Calculations on N_O + F near the interface of amorphous SiO2 on amorphous InGaZnO4 (6.5 Å into the amorphous InGaZnO4 from interface 1) with TASK (remark: one site in one model; a metastable level in HSE06; includes a wider rearrangement of the stack; its depth differs with its charge; the same calculation in HSE06 missed its lab check) yield a trap energy ET − EV for the 0/-1 transition, with respect to the a-InGaZnO4 valence band of 1.13 eV.